When neutral Xe in an interstitial position in RaMnTeO₆ (P312, no. 149) (27-atom cell) is calculated with mBEEF, the cell spin magnetic moment is 9 μ_B and the largest local magnetic moment (spin contribution) is 2.782 μ_B.
We ran LAK on a neutral Na vacancy defect in CsNaSe (P4/nmm, no. 129) (24-atom cell) and found that its cell spin magnetic moment is 1 μ_B and its largest local magnetic moment (spin contribution) is 0.136 μ_B.
When Ba substituting for Rb (site 1 of 2) in RbCl (R3m) (1 in 14) is calculated with r2SCAN (remark: doubtful: the moment doesn't fit the electron count, so bands are partly filled on this k-mesh), the cell spin magnetic moment is 0.666 μ_B and the largest local magnetic moment (spin contribution) is 0.012 μ_B.
We ran PBEsol on a neutral H interstitial in La2CoPtO6 (P21/c) (40-atom cell) and found that its cell spin magnetic moment is 11 μ_B and its largest local magnetic moment (spin contribution) is 2.237 μ_B.
When Zn substituting for Co in AuCoO2 (P63/mmc) (1 in 8) is calculated with BEEF-vdW (remark: doubtful: the moment doesn't fit the electron count, so bands are partly filled on this k-mesh), the cell spin magnetic moment is 0.720 μ_B and the largest local magnetic moment (spin contribution) is 0.071 μ_B.
When a Sb atom occupying a Te lattice site (site 7 of 8) in Hg₁₀SSeTe₈ (P1, no. 1) (1 in 16) is calculated with HSE06 (remark: doubtful), the cell spin magnetic moment is 0.000 μ_B and the largest local magnetic moment (spin contribution) is 0.000 μ_B.
When an I atom occupying a S lattice site in Cu₂ZnSiS₂Se₂ (C2, no. 5) (1 in 8) is calculated with mTASK, the cell spin magnetic moment is 1 μ_B and the largest local magnetic moment (spin contribution) is 0.291 μ_B.
When a N atom occupying an O lattice site in ordered Cd₀.₂₅Zn₀.₇₅O (P4̄3m, no. 215) (1 in 16) is calculated with r2SCAN, the cell spin magnetic moment is 1 μ_B and the largest local magnetic moment (spin contribution) is 0.471 μ_B.
We ran PBEsol on a Ge atom occupying a Sb lattice site in Cs₄Au₂AsSb (Amm2, no. 38) (1 in 4) and found that its cell spin magnetic moment is 1 μ_B and its largest local magnetic moment (spin contribution) is 0.192 μ_B.
We ran EV93 on a Te atom occupying an I lattice site (next to 3 K, 2 Na and 1 Tl) in K₂NaTlI₄ (P2/m, no. 10) (1 in 16) and found that its cell spin magnetic moment is 1.022 μ_B and its largest local magnetic moment (spin contribution) is 0.327 μ_B.
When a Bi atom occupying a S lattice site in MgCd₅STe₅ (P3m1, no. 156) (1 in 4) is calculated with r2SCAN, the cell spin magnetic moment is 1 μ_B and the largest local magnetic moment (spin contribution) is 0.305 μ_B.
When a neutral Al vacancy defect in Ti₆Al₂O (Fm3̄m, no. 225) (36-atom cell) is calculated with LDA (remark: doubtful: the moment doesn't fit the electron count, so bands are partly filled on this k-mesh), the cell spin magnetic moment is 1.964 μ_B and the largest local magnetic moment (spin contribution) is 0.116 μ_B.